Simulation summary

compound; case; method; remark; result
tetragonal AgGaSe₂(101) on a tetragonal Ga₂Te₅(100) substrate; -; r2SCAN+rVV10 with HSE06 band edges; -; "E_v(AgGaSe₂) - E_v(Ga₂Te₅) 0.33 eV; E_c(AgGaSe₂) - E_c(Ga₂Te₅) 0.23 eV"
orthorhombic CaZrO₃(010) deposited on hexagonal WC(10-10); -; r2SCAN+rVV10; this method missed its lab check; "bulk-crystal DC dielectric constant of the film material in the thickness direction 49.4; electronic contribution to the film material's bulk dielectric constant along the normal 4.23"
B in place of Si at the interface of TiN(001) on Si(001); 1.35×10¹⁴ per cm²; HSE06; "a coarse k-mesh; an idealized interface; the same calculation in r2SCAN failed its lab check"; electron Schottky barrier height shift, doped minus undoped 0.25 eV
crystalline Mo₃W/a-HfO₂, with 7 interfacial O atoms per nm²; -; r2SCAN with HSE06 band edges; "a learned potential made the glass; doubtful"; φ_Bp 3.586 eV
cubic Rb₂PtCl₆(110) on a cubic GaP(110) substrate; -; r2SCAN+rVV10 with HSE06 band edges; -; "E_v(Rb₂PtCl₆) - E_v(GaP) -1.15 eV; E_c(Rb₂PtCl₆) - E_c(GaP) -0.35 eV"
YRh₂–3C-SiC(110) interface; -; r2SCAN; -; interfacial energy γ 1.56 J m⁻²
AgMg(110)/4H-structured SiC(10−10) interface; -; r2SCAN+rVV10; this method failed its lab check; "reversible work per unit area to separate the interface into two free surfaces 2.31 J m⁻²; work of adhesion W_ad (at most 2γ_metal) 2.18 J m⁻²; Young's contact angle 0 deg"
hexagonal K₃P(10-10) on an orthorhombic Ca₂SiO₄(010) substrate; -; r2SCAN+rVV10 with HSE06 band edges; -; "E_v(K₃P) - E_v(Ca₂SiO₄) 3.75 eV; E_c(K₃P) - E_c(Ca₂SiO₄) -1.31 eV"